Calculations on pyrochlore Nd2Ce2O7 with r²SCAN yield a bulk modulus of 145 GPa.

Calculations on LaSi3N5 (P212121) with r2SCAN+rVV10 yield a bulk modulus of 179 GPa.

With r²SCAN, we obtain for Cd4Zr3 (I4/mmm, No. 139) a bulk modulus of 86 GPa.

Calculations on W4RuSn3Cu24S32 (I-42m, No. 121) with r²SCAN yield a bulk modulus of 84 GPa.

Calculations on Gd4Ni3C5 (C2/m) with r²SCAN yield a bulk modulus of 113 GPa.

Calculations on Ti4Co4Ge7 (I4/mmm) with PBEsol yield a bulk modulus of 175 GPa.

Calculations on ZnPt5Fe4 (P4/mmm, No. 123) with r²SCAN yield a bulk modulus of 214 GPa.

Calculations on CdTl2Te2 (P21/c, No. 14) with r²SCAN yield a bulk modulus of 17 GPa.

With r²SCAN, we obtain for Ba3Sc2O5F2 (I4/mmm) a bulk modulus of 100 GPa.

With r²SCAN, we obtain for HgCu4Gd (F-43m, No. 216) a bulk modulus of 117 GPa.

Calculations on Ga3In28ScO48 (P-1, No. 2) with r²SCAN yield a bulk modulus of 172 GPa.

With r2SCAN+rVV10, we obtain for HfZr4O (C2/c) a bulk modulus of 126 GPa.

Calculations on VTi7F24 (P-1, No. 2) with r2SCAN+U yield a bulk modulus of 15 GPa.

Calculations on half-Heusler TiPdSn (F-43m) with r²SCAN yield a bulk modulus of 132 GPa.

With r²SCAN, we obtain for VGe (P213) a bulk modulus of 168 GPa.

Calculations on yttrium gallium garnet (Ga5Y3O12) with PBEsol yield a bulk modulus of 169 GPa. In experiments on it, the bulk modulus is 175 GPa (garnet, single crystal, from measured elastic constants, Brillouin scattering).

Calculations on Mn2SiS4 (Pnma) with PBEsol yield a bulk modulus of 56 GPa.

Calculations on Nb8Co7YSr16O48 (Fm-3m, No. 225) with r2SCAN+U yield a bulk modulus of 180 GPa.

Calculations on Ag2SiO3 (P212121) with r2SCAN+rVV10 yield a bulk modulus of 102 GPa.

Calculations on Al3Co4Si (Im-3m, No. 229) with r²SCAN yield a bulk modulus of 200 GPa.

With r²SCAN, we obtain for Ca8Mg8(NO4)(AsO4)7F8 (C2) a bulk modulus of 93 GPa.

With r2SCAN+U, we obtain for TaFeMn2O6 (R3, No. 146) a bulk modulus of 168 GPa.

With r2SCAN+U+rVV10, we obtain for Fe2CdO4 spinel ferrite a bulk modulus of 175 GPa.

With r²SCAN, we obtain for RuPS (P21/c, No. 14) a bulk modulus of 185 GPa.